monoclinic CoNi₃Ge₂Si₂ [Pm]; SevenNet-l3i5 (machine-learned potential); formation energy: -0.4 eV/atom
tetragonal Fe₃Co₂Al(110) surface [P4/mmm], 7.9 Å thick film; PBEsol; magnetic moment: 1.8 μB/atom
AlGaN2 [P-4m2], (100) surface, 7.9 Å film; PBE0; electron affinity: 2.8 eV
orthorhombic MoB₄ (molybdenum tetraboride) [Immm]; PET-OMat-S (machine-learned potential); volume: 9 Å³/atom
monoclinic ordered MoS₁.₅Te₀.₅ [Cm], free-standing 2D crystal, 2-layer-thick film; r²SCAN+D3(BJ); mean distance to the nearest neighbour: 2.447 Å; height between the outermost atoms: 10.57 Å; mean spacing of the layers: 6.564 Å
orthorhombic TiSnO₄(100) surface [Cmmm], 10.0 Å thick film; rev-vdW-DF2; ionization potential: 7.7 eV
tetragonal SnSi₅ [I4̄m2]; PBE0; calculated widest gap near the Fermi level: 1.489 eV; calculated gap between filled and empty levels: 1.489 eV
rhombohedral ordered InP₀.₅As₀.₅(112̄0) surface [R3̄m], 3.9 Å thick film; r²SCAN; surface energy: 0.5 J/m2
antifluorite diberyllium boride(111) surface, 10.6 Å thick film; r²SCAN; work function: 4.5 eV
orthorhombic AgCoGaO₃(100) surface [Pmn2₁], 6.0 Å thick film; r²SCAN+rVV10 (remark: doubtful); work function: 4.3 eV
tetragonal In₂Al₅As₇ [I4̄m2], neutral As vacancy (V_As) (site 2 of 4), 28-atom simulation cell, with respect to the elemental phases; LDA (remark: doubtful: it includes the strain energy of another functional's geometry); formation energy: 3.1 eV
orthorhombic PtNiSi₂(100) surface [Pmn2₁], 3.5 Å thick film; revPBE; density of states within about 0.2 eV of the Fermi level: 0.723 states/eV per atom